The vacancy–carbon complex (V_O–C_O) in β-Ga2O3 (C2/m) (in the lowest-energy configuration along its migration path) was studied in r²SCAN (remark: a rival form or path lies close; not checked against measurements), where its relaxation volume of the defect with charge 0 equals 10.0 Å3.

The hydrogen–hydrogen complex (H_i–H_i) in polar orthorhombic HfO2 (Pca21) (most favourable atomic arrangement for each defect charge) was studied in HSE (remark: not checked against measurements), where its P_min (q = 0), lowest principal value of the elastic dipole tensor P_ij (P > 0 for expansion) equals 6.2 eV, its intermediate principal elastic dipole component, charge 0 (sign convention: positive = expansive) equals 6.9 eV and its elastic dipole tensor, max. principal value (q = 0, > 0 for expansion) equals 9.0 eV.